Computed values

We ran r2SCAN with HSE06 band edges on GaAs(110) with an IrGe overlayer (remark: this method failed a lab check: a barrier's change between two contacts on one III–V crystal; this method failed a lab check: a barrier's change between two nitrides or other such compounds on Si or Ge) and found that its Ec − EF at the interface is 0.72 eV and its EF − Ev at the interface is 0.51 eV.